Computed values

With RPBE//rev-vdW-DF2, we obtain for the reaction Zr(CH3CH(CH2)CH3)Cp2Cl* → ZrCp2Cl* + CH3CH(CH2)CH3* on Al-terminated D023-ZrAl3(110) (remark: the saddle is mainly another motion than the bond's breaking) a transition-state energy relative to the adsorbed reactant of 0.81 eV. With PBEsol ΔSCF on r²SCAN+rVV10 geometries, we obtain for a C atom (bonded to H, N and 2 C; one of 2 alike) of intact adsorbed SiH3(NiPr2) on monoclinic HfO2 (-111) surface after fluorination (18.3 × 10¹⁴ F atoms/cm²) (θ = 0.76 nm⁻²) (remark: its lab check passed, but had no case like this; the surface is metastable, as it has a lower form; a bond of the surface opens) an EB(C 1s) (adsorbate-free surface E_vac = 0, calibrated to one experimental line) of 291.42 eV.